Within r2SCAN+rVV10, the reaction RuO4 → RuO3* + O* at a full inhibitor layer of pyrrole (bound by pyrrole → C4H4N* + ½ H2; 4.0 per nm²) on bare (111) face of copper (1.48 nm² cell) (remark: the inhibitors move aside, over an unknown barrier) is found to have a net Bader charge of the reacting Cu atom at the TS of 0.19 e, a net Bader charge of the reacting Ru atom at the TS of 1.54 e and a net Bader charge of the reacting O atom at the TS of -1.04 e.